crystal; functional; remark; log10 of the desorption rate constant in s⁻¹ (200 °C); log10 of the desorption rate constant in s⁻¹ (300 °C); log10 of the desorption rate constant in s⁻¹ (400 °C)
adsorbed NHNH on Mo(321); detailed balance with unit sticking on r2SCAN+rVV10//rev-vdW-DF2; the same calculation in rev-vdW-DF2 missed its lab check on binding energies; -23.4; -16.3; -11.4